{"formula": "Co₂AsTe₂", "case": "2D slab", "xc": "r2SCAN+D3(BJ)", "energy of formation [eV per atom]": -0.1}
{"formula": "Nb₂Co₂In", "sg": "P4/mbm, No. 127", "xc": "GGA-PBEsol", "energy of formation [eV per atom]": -0.2}
{"formula": "Zr₂MoWSe₈", "sg": "Pm, No. 6", "case": "1:1 superlattice", "xc": "r2SCAN+rVV10", "remark": "doubtful: it includes the strain energy of another functional's geometry", "energy of formation [eV per atom]": -0.9}
{"formula": "MnFe2", "sg": "Fmmm", "xc": "DFT-LDA", "remark": "doubtful: it includes the strain energy of another functional's geometry", "energy of formation [eV per atom]": 0.1}
{"formula": "LaYNi₂Au", "sg": "Amm2, No. 38", "case": "3:3 superlattice", "xc": "PET-OMat-S (machine-learned potential)", "energy of formation [eV per atom]": -0.6}
{"formula": "U₂SOTe₂", "sg": "P2₁/m, No. 11", "case": "2:2 superlattice", "xc": "SevenNet-l3i5 (machine-learned potential)", "energy of formation [eV per atom]": -1.5}
{"formula": "Zr₂Ge", "sg": "I4/mcm, No. 140", "xc": "PET-OMat-S (machine-learned potential)", "energy of formation [eV per atom]": -0.7}
{"formula": "YPtSiGe", "sg": "C2/m, No. 12", "case": "2:2 superlattice", "xc": "OFR2", "remark": "doubtful: it includes the strain energy of another functional's geometry", "energy of formation [eV per atom]": -0.9}